First-principles data

* Cd$_6$STe$_5$ (P3m1), point defect Al$_{Cd}$ (site 4 of 6), 1 out of 18: hybrid DFT (HSE06) calculated widest band gap in the vicinity of the Fermi level 1.132 eV, calculated HOMO-LUMO gap 0.000 eV